RPBE//rev-vdW-DF2 run on elementary step MoO2Br2* → MoO2Br* + Br* on NH-covered Mo(110) with 7.1 preadsorbed NH per nm², 1.12 nm² cell (remark: the layer has a lower arrangement that the search missed; the layer rearranges into a higher form than its reference, and a lower one may exist; the search may have missed a lower arrangement of the layer) finished: saddle-point energy with respect to the gaseous reactant = -1.65 eV, change in transition-state energy from the clean surface, with both energies relative to the gas = 1.42 eV
HSE06-D3(BJ)//r²SCAN+rVV10 run on β-Si3N4(0001) with mixed OH/NH termination (6.0 and 6.0 groups per nm², respectively), reaction O-[C4H12NSi]* + HfCl4 → O-HfCl3* + [C4H12NSi]Cl at a full inhibitor layer of bis(dimethylamino)dimethylsilane (bound by SiMe2(NMe2)2 + H* → SiC4H12N* + C2H7N; 2.0 per nm²), less one molecule per cell,, 1.50 nm² cell (remark: not checked against measurements; the slab has a lower form) finished: saddle-point energy relative to the isolated reactants = 1.89 eV, E_TS − E_IS, with the adsorbed state as initial state (IS) = 3.76 eV, ΔE_r for forming the adsorbed products from the non-interacting reactants = -0.50 eV, ΔE, separated reactants → separated products = 0.38 eV
RPBE//rev-vdW-DF2 run on Ru(OH)_ads → Ru_ads + OH_ads on ruthenium (10-11) finished: E_a from the adsorbed reactant = 1.00 eV
RPBE//rev-vdW-DF2 run on dissociation of adsorbed CHCHCHCC into adsorbed CHCHCH and C2 on Si-terminated hexagonal MoSi2(10-11) (remark: not checked against measurements) finished: reaction energy for separately adsorbed reactants and products = 0.78 eV
LAK ΔSCF on r²SCAN geometries run on a-InGaZnO4 (cooling rate 3 K/ps), defect-free, quenched sample 4 (remark: such values missed their lab check; a learned potential made the glass) finished: change in the mean O 1s − In 3d binding energy difference relative to crystalline In2O3 = 0.18 eV, change in the site-averaged binding-energy spacing ΔE_B(O 1s − Ga 2p) on going from crystalline β-Ga2O3 to the sample = -0.21 eV, change in the mean O 1s − Zn 2p binding energy difference relative to crystalline ZnO = -0.39 eV
scalar-relativistic MP2 run on neutral Cr atom interacting with a neutral Hf atom in vacuum, lowest electronic state found, head-on collision, by centre-of-mass energy (remark: not checked against measurements) finished: apsis of the collision at 300 eV = 0.827 angstrom, apsis of the collision at 1000 eV = 0.622 angstrom, apsis of the collision at 3000 eV = 0.4494 angstrom
rev-vdW-DF2 run on Al(N(CH3)2)F2 fragment on the aluminum/Rh-terminated RhAl(110) surface finished: minimum adsorbate–surface Al–Rh distance = 2.45 angstrom, minimum Al-Al bond length between adsorbate and surface = 2.85 angstrom, minimum adsorbate–surface N–Al distance = 2.03 angstrom, minimum adsorbate–surface F–Al distance = 1.92 angstrom, adsorbate Al–N bond length = 1.95 angstrom, adsorbate C–N bond length = 1.48 angstrom
r2SCAN meta-GGA run on an O vacancy in a stack of amorphous HfO2 between W(110) electrodes with 6.2 more O per nm², 1.4 Å from the electrode's outer plane at interface 2, at a site bonded to 1 Hf + 3 W, 8.8×10¹³ per cm² (remark: one site in one model; only its sign was checked against measurements) finished: electron barrier shift (positive for an increase in effective work function) = 0.10 eV
B3LYP-D4/C-PCM run on fourth transition state in the aqueous cleavage of the Si-O bond of Si(OSiH3)2F-OSiH3 (a cluster model of SiO2) by F⁻ with NH4⁺, 3 further explicit waters, etchant at 1 mol/L, its parts already together, associative path; at this point: Si-O breaks finished: Si–O_LG distance (LG: leaving group) = 2.418 angstrom, magnitude of the imaginary vibrational frequency = 51 cm-1
B2GP-PLYP-D3(BJ)//ωB97X-D3(BJ) run on gas-phase dissociative ionization e⁻ + GeMe3(iPr) → GeMe2(iPr) + CH3⁺ + 2 e⁻ (remark: not checked against measurements) finished: thermodynamic threshold (T = 0 K) = 13.17 eV
DD-PBE0 run on one N atom replacing one O atom in amorphous Ga-Zn oxide (Ga:Zn atomic ratio 1:2), at an O site originally bonded to Zn at 1.90 Å, Zn at 1.92 Å, Zn at 1.95 Å, Zn at 2.04 Å (remark: a learned potential made the glass; not checked against measurements, and a related check on crystals missed; one site in one model) finished: energy change on filling the oxygen vacancy from ½N2 (charge 0 before and -1 after, Fermi level at the conduction band edge, negative if favourable) = -0.14 eV, energy change on filling the oxygen vacancy from ½N2 (charge +2 before and -1 after, Fermi level at the conduction band edge, negative if favourable) = -1.88 eV
HSE06+rVV10 on r²SCAN+rVV10 geometries run on one Fe atom on free-standing monolayer 1T-PtSe2 with one Pt vacancy (remark: not checked against measurements; may not be converged; the atom pulls one of the sheet's from its place; leaving the opening costs more) finished: E_a for penetration of the sheet from above, from the landing site = 4.00 eV, E_a for penetration of the sheet from below, from the landing site = 0.86 eV
r2SCAN meta-GGA run on S occupying an Al site at the coincidence-site-lattice Σ7 (321)[-111] symmetric tilt boundary in CsCl-type RuAl, substituting for Al 1.5 Å from the boundary plane, one solute atom per 1.00 nm² (remark: not checked against measurements) finished: segregation energy from substitutional solution in the RuAl bulk (negative when the solute is bound) = -0.36 eV
r²SCAN-D4//ωB97X-D3(BJ) run on gaseous Mo(N(CH3)2)3(OSiH3) finished: ΔE(singlet → triplet) = 10.9 kJ mol⁻¹
DFT (PBEsol) run on wurtzite GaN, Ru(Ga), charge +1 (remark: from a small supercell, whose images affect the defect strongly) finished: on-site force constant of Ru along the softest direction = 17.4 eV/Å², on-site force constant of Ru along the intermediate principal axis = 20.5 eV/Å², maximum principal value of the onsite force-constant tensor Φ_ii of the ruthenium atom = 20.5 eV/Å²
HSE06 on r²SCAN geometries run on a-InGaZnO (In:Ga:Zn = 10:1:1), In atom (bonded to 6 O; 2.73 Å from the defect) at interstitial H (charge -1; as H on metal; nearest metals In at 1.8 Å, In at 2.7 Å, In at 2.7 Å, In at 3.1 Å and In at 3.1 Å) (remark: such values missed their lab check, which had only other elements; a learned potential made the glass; usually not the lowest form at this charge) finished: indium-115 quadrupolar coupling C_Q = 168 MHz
scalar-relativistic r²SCAN run on neutral B atom interacting with a neutral Re atom in vacuum, lowest electronic state found finished: relative energy E_rel of the second-lowest vs. the lowest electronic configuration found at 1.4 Å = 0.58 eV, relative energy E_rel of the second-lowest vs. the lowest electronic configuration found at 1.5 Å = 0.31 eV
r2SCAN meta-GGA run on W_Al at the Σ5 (310)[001] STGB of CsCl-type IrAl, one solute atom per 0.85 nm² (remark: not checked against measurements) finished: Rice-Wang ΔW_sep per solute, no solute migration to a better surface site after cleavage (< 0 embrittling) = 1.15 eV, Δ(2γ_int), solute left at its as-cleaved site = 0.22 J/m2, surface binding energy of the solute with respect to a substitutional site in bulk IrAl, solute left in place on cleavage, negative for binding = -1.30 eV
ωB97M-V//ωB97X-D3(BJ) run on gas-phase elimination of the OH⁻ anion from HfO(OH)2⁻ to leave HfO(OH) (remark: not checked against measurements) finished: D(0 K) = 4.80 eV
r²SCAN+rVV10 run on α-cristobalite SiO2(101) terminated by 4.9 non-geminal single silanol groups per nm², reaction O-BCl2* + H2O → O-BCl(OH)* + HCl (co-reactant's ligand exchange; following O-H* + BCl3 → O-BCl2* + HCl; the grafted B is bonded to one O of the surface), 1.63 nm² cell finished: transition-state interatomic distance of the B–O bond made in the reaction = 1.42 angstrom, transition-state interatomic distance of the H–O bond made in the reaction = 1.07 angstrom, transition-state interatomic distance of the H–Cl bond made in the reaction = 1.77 angstrom, TS bond length of the shorter of the two O–H bonds that are cleaved = 1.07 angstrom, R(O-H) in the transition-state geometry, longer of the two bonds broken = 1.41 angstrom, d(B–Cl) at the TS (bond cleaved) = 2.35 angstrom
r2SCAN meta-GGA run on an O vacancy with added 2 F near the interface of amorphous HfO2 on amorphous In3GaZn2O8, 2.9 Å into the amorphous In3GaZn2O8 from interface 1 (remark: one site in one model; not checked against measurements) finished: total energy gain from adding 2 free F atoms, charge state 0 throughout = 10.13 eV
HSE06 on r²SCAN geometries run on Zn atom dissolved interstitially in amorphous Si3N4, charge 0, mean over cells (remark: not checked against measurements; a learned potential made the glass; the guest binds to a flaw of the glass in some cells; a lower path may be missing) finished: ΔE‡ for 10 Å migration from the lowest-energy site = 3.54 eV
ωB97M-V//r²SCAN+rVV10 run on chlorinated m-HfO2(-111) with 9.2 Cl/nm², reaction Hf* + 4 Cl* + 4 C2H6(g) → Hf vacancy + Hf(C2H5)4(g) + 4 HCl(g) at a top Hf atom (originally bonded to 4 O and 3 Cl), 1.31 nm² cell (remark: r2SCAN+rVV10 missed its lab check on which materials etch; includes the strain of a crowded layer; may include a rearrangement of the surface) finished: overall reaction energy, normalised to the number of atoms removed = 10.96 eV
ωB97M-V/SMD//B3LYP-D4 run on reaction of the F⁻ anion with the silicon nitride model compound SiF3-NH2 to break the Si–N bond under aqueous conditions, 3 further explicit waters, etchant at 1 mol/L, associative path (remark: this method missed its lab check; in ωB97M-V/SMD it lies below a neighboring minimum, so is no barrier from that side) finished: TS3 Gibbs energy vs. free reactants (2 H transfers, 25 °C) = 7.9 kJ mol⁻¹
RPBE//rev-vdW-DF2 run on reaction AlH(iPr-amd)* → AlH* + iPr-amd* on Al-terminated θ-CuAl2(001), iPr-amd: N,N'-diisopropylacetamidinate (remark: the saddle has no imaginary mode on a rigid slab) finished: E_a from the adsorbed reactant = 1.17 eV
r²SCAN with HSE06 band edges + a polaron self-interaction correction run on HfZrO4 [Cmmm, orthorhombic], Na(Zr), in the growth that favours it most, with chemical potentials relative to the elements of -2.29 eV for Na and -9.04 eV for Zr (remark: the host itself is unstable; the chemical potentials are unsure; not checked against measurements) finished: charge-state -2 formation energy (E_F at the VB maximum) = 7.30 eV
BEEF-vdW on rescaled rev-vdW-DF2 geometries run on As substituting for one Cu atom at a depth of 1.8 Å in Cu(100) (remark: the same calculation in rev-vdW-DF2 missed its lab check on pure metals) finished: ΔE_sub (As from AsH3(g) − 3/2 H2(g), Cu to Cu(s)) = -0.30 eV, segregation energy relative to the equivalent site 5.4 Å below the surface (negative if this site is favored) = 0.22 eV
B2GP-PLYP-D3(BJ)//ωB97X-D3(BJ) run on dissociative electron capture by gaseous SiH3(OAc) to give SiH2(OAc) + H⁻ (remark: not checked against measurements) finished: thermodynamic threshold (T = 0 K) = 3.38 eV
DFT (PBEsol) run on Sm-doped tetragonal (P42/nmc) ZrO2 with Sm on 12.5% of cation sites and compensating vacancies on 3.12% of O sites, stress-free, one quasi-random Zr28Sm4O62 cell (remark: the same calculation in r2SCAN+rVV10 missed its lab check; the tetragonal cell is distorted, and is tetragonal only on average; the cell is held, and may deform if free) finished: average clamped static dielectric constant = 38.0, lowest principal low-frequency permittivity at constant strain, electronic plus ionic = 31.5, middle principal static relative permittivity at fixed strain = 35.7, ε_max^S (static, largest principal value) = 46.8
transition-state theory on rev-vdW-DF2//r²SCAN+rVV10 run on bare TiN(100), bis(cyclopentadienyl)dimethylhafnium adsorbed, 1.16 nm² cell, gas at 10 Pa (remark: not checked against measurements) finished: log10 of the equilibrium site occupancy (fraction of sites) by the intact molecule at 250 °C, neglecting reactions = -7.3
rev-vdW-DF2 run on Zn_5/AlN(10-10) (clean surface), unreacted with the surface (remark: the same calculation in r2SCAN+rVV10 missed its lab check) finished: energy of the heaped or upright form less the flat-lying form = 0.35 eV
PBEsol ΔSCF on r²SCAN+rVV10 geometries run on bare C54-phase TiSi2(001), Cl atom (bonded to Ti of the surface) of reacted SiMe3Cl (split into C3H9Si (on Si and Ti) and Cl (on Ti)), coverage 0.64 per nm² (remark: its lab check passed, but had no case like this; the thin slab distorts; the surface is metastable, as it has a lower form; other products may be lower) finished: binding energy of the Cl 2p3/2 photoemission line (zero at the Fermi level, calibrated using one measured line) = 198.21 eV